Formula  Space group  experimental value  Method  Result
SrI2  R-3m  SrI2 (Pbca): formation enthalpy = -1.96 eV/atom (298 K)  r2SCAN+rVV10  formation energy from the elements -1.93 eV/atom
rhodium orthovanadate  Cmmm  -  DFT-PBE  magnetic moment 0.00 μ_B/atom
KBiP₂O₇  Cmcm  -  DFT (r2SCAN)  r2SCAN high-frequency relative permittivity 2.95
Y₂CdSeS₃  R3̄m  -  r2SCAN+D4  formation energy from the elements -1.92 eV/atom
Cs3TeI  Pnma  -  DFT-PBE  volume per atom 63.2 Å^3/atom
Pa₄VSeS₄  R3m  -  DFT (r2SCAN)  formation energy from the elements -1.54 eV/atom
La₂CoPtO₆  P2₁/c  -  r2SCAN+U  spin polarisation of the current along its most favourable direction 0.0 %; largest altermagnetic band splitting 0.00 eV; average altermagnetic spin splitting 0.000 eV; energy by which the lowest altermagnetic ordering is favored over its best non-AM competitor -4.5 meV per magnetic atom
C₆H₂O₂Cl₄  P2₁/c  -  r2SCAN+D4  volume per atom 14.4 Å^3/atom
As₃POS₅  P2₁/m  -  r2SCAN+D4  magnetic moment 0.00 μ_B/atom
Sr₃Ag₂Zn₄Ga₆  I4/mmm  -  DFT (r2SCAN)  volume per atom 20.7 Å^3/atom
TlB₂F₇  R3̄m  -  r2SCAN0  theoretical energy gap 8.72 eV
TiNbS₄  P2/m  -  DFT (r2SCAN)  volume per atom 20.2 Å^3/atom